Simulation summary

DFT-HSE06 run on NiAs-type magnesium selenide (remark: doubtful: it includes the strain energy of another functional's geometry) finished: formation energy = -1.40 eV/atom [observed: MgSe (phase not stated): formation enthalpy = -272.9 kJ/mol]
DFT-PBEsol run on BeZn4SSe4 in R3m finished: formation energy = -0.70 eV/atom
DFT-r2SCAN run on Sr2Ni3P4 in P-4m2, #115 finished: formation energy = -0.81 eV/atom
DFT-r2SCAN run on NbWMoC3 in Amm2, #38 finished: formation energy = -0.22 eV/atom
r2SCAN+rVV10 run on Ti2TaAl5 in Pmmm finished: formation energy = -0.41 eV/atom
MACE-MPA-0 (machine-learned potential) run on HfSi2GeS8 in Cmm2, #35 finished: formation energy = -0.45 eV/atom
DFT-r2SCAN run on La2Sn2Te in R-3m finished: formation energy = -1.10 eV/atom
vdW-DF3-opt1 run on InGa5As5Sb in P3m1, #156 finished: formation energy = -0.22 eV/atom
MACE-MPA-0+D3(BJ) (machine-learned potential) run on Cs2AcLaSeS3 in Pm, #6 finished: formation energy = -1.89 eV/atom
MS0 run on Sc2GeS in R-3m, #166 finished: formation energy = -1.43 eV/atom
DFT-r2SCAN run on Fr3OBr in P63/mmc, #194 finished: formation energy = -1.49 eV/atom
DFT-PBEsol run on TiAgCu4 in F-43m, #216 finished: formation energy = -0.06 eV/atom